First-principles data

With r2SCAN+rVV10 shifted to the HSE06 gap, we obtain for BaAg2SnSeS3 in P1 a refractive index at long wavelengths of 2.51, an electronic permittivity of 6.29, a refractive index at 589 nm of 2.73, a birefringence at long wavelengths of 0.170, a birefringence at 589 nm of 0.244 and an onset of direct absorption at 1 per μm of 2.52 eV.
With DFT (r2SCAN), we obtain for calcium copper arsenide (CaCuAs) in P-6m2 a nearest neighbours (Cu–As) of 2.37 Å and a nearest neighbours (Ca–Cu) of 3.15 Å.
Calculations on Y3Pd12Cu intermetallic in P4/mmm with DFT (r2SCAN) yield a states at the Fermi level per eV per atom of its element (Y 4d) of 0.43, a states at the Fermi level per eV per atom of its element (Pd 4d) of 0.61 and a states at the Fermi level per eV per atom of its element (Cu 3d) of 0.40.
With r2SCAN+rVV10, we obtain for potassium plutonium hafnium selenide (K2PuHfSe4) in P2/m a volume of 27 Å³ per atom.
With r2SCAN+rVV10, we obtain for platinum rhodium selenide (PtRhSe4) in P2/m a resistivity times mean free path along worst axis of 33.5 ×10⁻¹⁶ Ω m².
With r2SCAN+rVV10, we obtain for barium platinum antimonide (Ba3Pt2Sb3) in Cmcm a unscreened plasma energy of free electrons of 1.93 eV, a least unscreened plasma energy over polarisations of 0.49 eV, a lowest plasmon of 11.65 eV, a sunlight absorbed by an opaque piece of 58 %, a daylight through a 10 nm film of 34 % and a width of hyperbolic range of 0.19 eV.
With DFT (r2SCAN), we obtain for BaSrZnGa intermetallic in F-43m a colour CIELAB (L*) of 84, a colour CIELAB (a*) of -4, a colour CIELAB (b*) of -2 and a colour CIELAB (C*) of 4.
Calculations on francium silver nickel fluoride (Fr2AgNiF6) in I4/mmm with r2SCAN+U yield a sizes of spin moments (with spin-orbit coupling, Ag) of 0.48 μB, a sizes of spin moments (with spin-orbit coupling, Ni) of 1.63 μB and a net spin moment (with spin-orbit coupling) of 1.00 μB per formula unit.
With DFT (r2SCAN), we obtain for Y4PdAl12 in Im-3m a reflectance (450 nm) of 58 %, a reflectance (550 nm) of 58 %, a reflectance (633 nm) of 57 % and a reflectance (650 nm) of 57 %.
Calculations on barium lutetium uranium oxide (Ba2LuUO6) in Fm-3m with r2SCAN+U yield a nearest neighbours (U–O) of 2.15 Å, a nearest neighbours (Lu–O) of 2.19 Å and a nearest neighbours (Ba–O) of 3.07 Å.
Calculations on In3AsSe2S in Pmn2_1 with r2SCAN+rVV10 yield a field gradient Vzz (As) of -3.04 ×10²¹ V/m², a field gradient's asymmetry (As) of 0.37, a quadrupole coupling size (As) of 22.9 MHz, a highest NQR line (As) of 11.7 MHz, a field gradient Vzz (S) of -8.81 ×10²¹ V/m² and a field gradient's asymmetry (S) of 0.14.
Calculations on Ti5V(PO4)6 in P1 with r2SCAN+U yield a largest spin moment within a sphere of 1.50 μB.
With DFT (r2SCAN), we obtain for La8PdGa2 intermetallic in C2/m a nearest neighbours (La–Pd) of 3.04 Å and a nearest neighbours (La–Ga) of 3.16 Å.
With DFT (r2SCAN), we obtain for Co17Ni12 intermetallic in I-43m a volume of 11 Å³ per atom.
With DFT (r2SCAN), we obtain for lithium silver neptunium sulfide (Li3AgNp2S6) in C2/m an electrons per atom (filled shells, Ag 4d) of 9.8, a band centre from the valence band top (filled shells, Ag 4d) of -3.39 eV, an electrons per atom (filled shells, Np 6d) of 2.3, an electrons per atom (filled shells, Np 5f) of 3.9, a band centre from the valence band top (filled shells, Np 5f) of -1.40 eV and an electrons per atom (filled shells, S 3p) of 4.7.
With r2SCAN+rVV10, we obtain for barium strontium sulfide (BaSr5S6) in C2/m an energy above hull of 11 meV/atom, a cohesive energy of 5.01 eV/atom and a density of 3.78 g/cm³.